{"formula": "4H-SiC", "case": "pair made of a boron substitutional on silicon and a chlorine substitutional on carbon, 4H polytype, charge +1, spin 1/2, on the hexagonal site of C and the quasi-cubic site of Si, about C1 symmetry, nucleus: Si with 4 C at 1.89 to 1.91 Å and 1 Si at 2.64 Å, 2.64 Å from the atom with the most spin", "xc": "DD-PBE0 on HSE06 geometries", "remark": "the isotropic part lacks core polarization", "isotropic part of the ²⁹Si hyperfine tensor [MHz]": -1.84, "anisotropic ²⁹Si hyperfine constant b (A∥ = a + 2b) [MHz]": -1.50}
{"formula": "Hf1 O4 Zr1", "sg": "Pc, no. 7", "case": "pair made of a fluorine substitutional on oxygen and a silicon substitutional on hafnium, polar orthorhombic phase, Hf and Zr in alternate (001) planes, charge 0, spin 1/2, on the O site with 2 Hf and 1 Zr at a mean 2.11 Å, about C1 symmetry, nucleus: Si with 3 O at 1.68 to 1.72 Å, part of the defect and with the most spin", "xc": "r2SCAN on HSE06 geometries", "remark": "this charge is never the stable one; the isotropic part lacks core polarization", "isotropic part of the ²⁹Si hyperfine tensor [MHz]": -1633, "anisotropic ²⁹Si hyperfine constant b (A∥ = a + 2b) [MHz]": -57.4}
{"formula": "zinc-blende SiGe", "sg": "F-43m, no. 216", "case": "iron substitutional on silicon, an ordered alloy, charge -2, spin 2, about Td symmetry, nucleus: Si with 4 Ge at 2.38 to 2.40 Å, 3.94 Å from the atom with the most spin, mean of 12 alike", "xc": "DD-PBE0 on HSE06 geometries", "remark": "rough, as it's sensitive to the k-mesh; the isotropic part lacks core polarization", "isotropic part of the ²⁹Si hyperfine tensor [MHz]": -5.97, "anisotropic ²⁹Si hyperfine constant b (A∥ = a + 2b) [MHz]": -1.03}
{"formula": "quartz (SiO2)", "sg": "P3_221, no. 154", "case": "pair made of a hafnium substitutional on silicon and a copper interstitial defect, charge 0, spin 1/2, about C1 symmetry, nucleus: Si with 4 O at 1.59 to 1.62 Å, 4.72 Å from the atom with the most spin", "xc": "r2SCAN on HSE06 geometries", "remark": "this charge is never the stable one; the isotropic part lacks core polarization", "isotropic part of the ²⁹Si hyperfine tensor [MHz]": -7.14, "anisotropic ²⁹Si hyperfine constant b (A∥ = a + 2b) [MHz]": -0.35}
{"formula": "β-Si3N4", "sg": "P6_3/m, no. 176", "case": "pair made of an aluminum substitutional on silicon and a hafnium substitutional on silicon, charge 0, spin 1/2, about Cs symmetry, nucleus: Si with 4 N at 1.69 to 1.77 Å, 3.39 Å from the atom with the most spin, mean of 2 alike", "xc": "HSE06", "remark": "the isotropic part lacks core polarization", "isotropic part of the ²⁹Si hyperfine tensor [MHz]": 4.68, "anisotropic ²⁹Si hyperfine constant b (A∥ = a + 2b) [MHz]": -0.49}
{"formula": "sinoite (Si2N2O)", "case": "pair made of a phosphorus substitutional on silicon and a phosphorus substitutional on silicon, charge +1, spin 1/2, about C1 symmetry, nucleus: Si with 1 O at 1.61 Å and 3 N at 1.71 to 1.75 Å, 3.01 Å from the atom with the most spin", "xc": "r2SCAN on HSE06 geometries", "remark": "this charge is never the stable one; the isotropic part lacks core polarization", "isotropic part of the ²⁹Si hyperfine tensor [MHz]": -16.9, "anisotropic ²⁹Si hyperfine constant b (A∥ = a + 2b) [MHz]": -1.66}
{"formula": "diamond cubic Si", "sg": "Fd-3m", "case": "Au on Si's site next to Ga on Si's site, charge +1, spin 1/2, about Cs symmetry, nucleus: Si with 4 Si at 2.36 Å, 3.78 Å from the atom with the most spin", "xc": "r2SCAN on HSE06 geometries", "remark": "the isotropic part lacks core polarization", "isotropic part of the ²⁹Si hyperfine tensor [MHz]": -11.5, "anisotropic ²⁹Si hyperfine constant b (A∥ = a + 2b) [MHz]": -3.02}
{"formula": "Hf1 O4 Si1", "sg": "I4_1/amd, no. 141", "case": "pair made of antisite silicon on the hafnium sublattice and a titanium substitutional on hafnium, charge -1, spin 1/2, about Cs symmetry, nucleus: Si with 4 O at 1.62 to 1.63 Å, 3.41 Å from the atom with the most spin", "xc": "r2SCAN on HSE06 geometries", "remark": "the isotropic part lacks core polarization", "isotropic part of the ²⁹Si hyperfine tensor [MHz]": -7.83, "anisotropic ²⁹Si hyperfine constant b (A∥ = a + 2b) [MHz]": -0.78}
{"formula": "baddeleyite (ZrO2)", "case": "pair made of a silicon substitutional on zirconium and a tantalum substitutional on zirconium, charge 0, spin 1/2, about C1 symmetry, nucleus: Si with 3 O at 1.66 to 1.69 Å, part of the defect and with the most spin", "xc": "PBEsol on HSE06 geometries", "remark": "this charge is never the stable one; the isotropic part lacks core polarization", "isotropic part of the ²⁹Si hyperfine tensor [MHz]": -1490, "anisotropic ²⁹Si hyperfine constant b (A∥ = a + 2b) [MHz]": -53.2}
{"formula": "theta-Al2O3", "case": "pair made of a silicon substitutional on aluminum and a hydrogen interstitial defect, charge +1, spin 1/2, on the Al site with 4 O at a mean 1.77 Å, about C1 symmetry, nucleus: Si with 4 O at 1.66 to 1.70 Å, part of the defect, 1.92 Å from the atom with the most spin", "xc": "DD-PBE0 on HSE06 geometries", "remark": "this charge is never the stable one; the isotropic part lacks core polarization", "isotropic part of the ²⁹Si hyperfine tensor [MHz]": -19.8, "anisotropic ²⁹Si hyperfine constant b (A∥ = a + 2b) [MHz]": -10.3}
{"formula": "rutile GeO2", "case": "pair made of an aluminum substitutional on germanium and a silicon substitutional on germanium, charge 0, spin 1/2, about Cs symmetry, nucleus: Si with 6 O at 1.75 to 1.94 Å, part of the defect, 1.94 Å from the atom with the most spin", "xc": "DD-PBE0 on HSE06 geometries", "remark": "the isotropic part lacks core polarization", "isotropic part of the ²⁹Si hyperfine tensor [MHz]": 14.7, "anisotropic ²⁹Si hyperfine constant b (A∥ = a + 2b) [MHz]": -0.37}
{"formula": "wurtzite GaN", "case": "pair made of a lithium substitutional on gallium and a silicon substitutional on gallium, charge +1, spin 1, about C1 symmetry, nucleus: Si with 4 N at 1.73 to 1.80 Å, part of the defect, 3.87 Å from the atom with the most spin", "xc": "HSE06", "remark": "the isotropic part lacks core polarization", "isotropic part of the ²⁹Si hyperfine tensor [MHz]": 1.03, "anisotropic ²⁹Si hyperfine constant b (A∥ = a + 2b) [MHz]": -0.18}